## SnPd7Sb2Te2 (I4/mmm)
r2SCAN results
average Bader charge of Pd: -0.28 e
average Bader charge of Sn: 0.83 e
average Bader charge of Sb: 0.51 e
average Bader charge of Te: 0.07 e